Ba2Y2O5 in P2_1/c; DFT (LDA) (remark: doubtful); hole mass (harmonic mean over directions) 5.540 m_e
GaB2P2Sb in P3m1; DFT-PBEsol; elastic constant C44 73.11 GPa; Poisson's ratio (Hill average) 0.205; Vickers hardness (empirical estimate) 12.03 GPa; longitudinal speed of sound in a polycrystal 6.801 km/s; transverse speed of sound in a polycrystal 4.144 km/s; elastic Debye temperature 536.2 K